Calculated properties

crystal, symmetry, case, theory, remark, transition level above valence band (+1/0) [eV], pressure coefficient of the transition level's height above the valence band (+1/0) [meV/GPa], pressure coefficient of the transition level's depth below the conduction band (+1/0) [meV/GPa]
HfO2, Pca21, "Si on Hf's site next to a vacancy of O, in its lowest form at each charge", DD-r2SCAN, its two charges lie on unlike sites or axes; not checked against measurements, 4.87, 65, -54